{"formula": "Rh5 Y1", "sg": "P6/mmm", "case": "(10-11) face, Rh-terminated, with Rh and Rh beneath and, on the other side, YRh2-terminated, with Rh beneath", "xc": "r2SCAN", "mean surface energy [J/m²]": 1.98, "mean tensile surface stress averaged over directions [N/m]": 2.3}
{"formula": "ordered NbGe0.5Si0.5Sb", "sg": "P-4m2", "case": "(101) face, Sb-terminated, with Ge beneath and, on the other side, Sb-terminated, with Si beneath", "xc": "r2SCAN", "mean surface energy [J/m²]": 1.57, "mean tensile surface stress averaged over directions [N/m]": 1.9}